Simulation summary

| crystal | space group | system | method | result |
|---|---|---|---|---|
| LiAuS | Cmme | gap: HSE06, wavelength: 589, thickness: 500 | an independent-particle absorption spectrum (r2SCAN+rVV10, shifted to HSE06's gap) | computed height of the onset of absorption above the band gap 0.80 eV; spread of the onset of absorption between polarisations 0.38 eV; absorption coefficient at 589 nm 0.00 per μm; limiting solar efficiency of a film 500 nm thick 4.7 %; refractive index at 589 nm 2.68; birefringence at 589 nm 0.431 |
| Li1 P2 Se6 Y1 | R3 | gap: HSE06, wavelength: 589, thickness: 500 | an independent-particle absorption spectrum (r2SCAN+D4, shifted to HSE06's gap) | computed height of the onset of absorption above the band gap 0.11 eV; spread of the onset of absorption between polarisations 0.07 eV; absorption coefficient at 589 nm 0.00 per μm; limiting solar efficiency of a film 500 nm thick 7.7 % |
| Br1 Cl1 Hg2 | I4mm | gap: HSE06, wavelength: 589, thickness: 500 | an independent-particle absorption spectrum (r2SCAN+rVV10, shifted to HSE06's gap) | computed height of the onset of absorption above the band gap 0.75 eV; refractive index at 589 nm 2.46; birefringence at 589 nm 0.730 |
| KFeMo2O8 | P-3m1 | gap: HSE06, wavelength: 589, thickness: 500 | an independent-particle absorption spectrum (r2SCAN+U, shifted to HSE06's gap) | computed height of the onset of absorption above the band gap 0.15 eV; spread of the onset of absorption between polarisations 0.11 eV; absorption coefficient at 589 nm 0.00 per μm; limiting solar efficiency of a film 500 nm thick 0.0 %; refractive index at 589 nm 1.99; birefringence at 589 nm 0.016 |